Computed values

| crystal | space group | case | method | remark | result |
|---|---|---|---|---|---|
| Li4SiO4 | Cmcm | - | LAK | - | calculated band gap 6.36 eV |
| ordered CdS$_{0.5}$Se$_{0.5}$ (11$\bar{2}$0) surface | P3m1 | 8.4 Å film | PBEsol | - | mean distance to the nearest neighbour 2.510 Å; distance between the film's outermost nuclei 6.953 Å; shortest distance between two atoms 2.450 Å |
| ordered Ge$_{1.5}$Si$_{1.5}$N$_4$ | Pm | neutral N vacancy ($\mathrm{V_{N}}$) (site 6 of 8), 28-atom cell | PBE | doubtful | net spin moment of the cell 0.167 μB; largest spin moment on one atom 0.015 μB |
| HgS (10$\bar{1}$0) surface | P6$_3$mc | 11.0 Å film | PBE | - | electron affinity 5.11 eV |
| ordered CeSi$_{0.5}$Ge$_{0.5}$ (100) surface | Pmn2$_1$ | 3.9 Å film | LDA | - | density of states within about 0.2 eV of the Fermi level 4.010 states/eV per atom; spin polarisation near the Fermi level 94.82 %; largest spin moment on one atom 0.888 μB |
| TlIn3N4 | P3m1 | substitutional Al impurity at the In site (site 2 of 3), 1 in 12 | PET-OMat-S (machine-learned potential) | - | substitution energy -2.36 eV |
| Fe$_2$SrAs$_2$ | I4/mmm | - | SevenNet-0 (machine-learned potential) | - | energy of formation -0.59 eV per atom |
| Pt$_3$SSe$_5$ | P3m1 | neutral S-on-Pt antisite ($\mathrm{S_{Pt}}$) (site 1 of 3), 36-atom cell | PBE+D3(BJ) | - | density of states within about 0.4 eV of the Fermi level 0.255 states/eV per atom |
| WCoP (001) surface | Pnma | 10.0 Å film | revPBE | - | work function 3.92 eV |
| NbVO$_4$ | P$\bar{4}$2$_1$m | neutral Nb vacancy ($\mathrm{Vac_{Nb}}$), 24-atom cell | PBEsol | - | mean outward shift of the defect site's first shell of neighbours 0.134 Å; largest shift of a host atom 0.327 Å |
| ordered RuGe$_{0.5}$Si$_{0.5}$ | P4/mmm | - | PET-OMat-S (machine-learned potential) | - | bulk modulus 226 GPa |
| Cu$_2$SrO$_3$ | Cmmm | N dopant on an O site ($\mathrm{N_{O}}$) (3-fold site), 16.7% N | LDA | doubtful | density of states within about 0.4 eV of the Fermi level 0.352 states/eV per atom |